DFT results

Q: What does r2SCAN+rVV10 with HSE06 band edges give for P21/c MoO2(10-1) on F-43m BN(110) (remark: this method failed a lab check: a barrier's change between two metals on one substrate)?
A: The Φ_Bn is 4.22 eV and the Φ_Bp is 1.57 eV.

Task: estimate the r2SCAN+rVV10 result for monolayer ZrNCl on RuAl(110).
Answer: work per unit area to rigidly separate the interface 0.370 J/m^2, interfacial separation d_int 3.105 Å, work function Φ of the contact 4.831 eV and vacuum-level shift ΔE_vac upon sheet adsorption -0.106 eV

Task: estimate the r2SCAN with HSE06 band edges result for a CoSi2 contact to Si(111), with segregated H (remark: this method failed its lab check).
Answer: Φ_Bn 0.62 eV and Φ_Bp 0.50 eV

Q: What does r2SCAN+rVV10 give for the YIr2(100) (Fd-3m)/Pd7Se4(100) (P21212) interface?
A: The work of separation W_sep is 3.49 J/m^2, the smallest cross-interface atomic separation is 2.62 Å and the contact potential difference is -2.00 eV.